Simulation summary

At the PBE0-D3(BJ)//ωB97X-D3(BJ) level, the gas-phase dissociation HfCpH2 → HfCpH + H (remark: not checked against measurements; a ground state's spin is unsure; a structure keeps a stray imaginary mode) shows a dissociation energy at 0 K of 3.06 eV.

At the RPBE on rescaled r2SCAN geometries level, F trapped at a vacancy of Al in RuAl (Pm-3m) (F next to 2 Al and 2 Ru, one Ru atom moved from its own site to a site of Al, including the vacancy's formation, F taken from HF with release of H2, removed Al referred to the pure element) (remark: not checked against measurements) shows a heat of solution without zero-point correction of 4.60 eV and a dissolution energy with r2SCAN zero-point correction of 4.53 eV.